We ran r2SCAN+rVV10 on Ga4O8Si [C2/m] and found that its work of adhesion to Ni(111) (r2SCAN+rVV10) is 0.73 J/m².
We ran r2SCAN+rVV10 on O2Sc5 [C2/c] and found that its work of adhesion to Ni(111) (r2SCAN+rVV10) is 3.60 J/m².
We ran r2SCAN+rVV10 on La2O [P4/mmm] and found that its work of adhesion to Ni(111) (r2SCAN+rVV10) is 3.65 J/m² and its r2SCAN+rVV10 wetting ratio with Ni(111) is 0.74.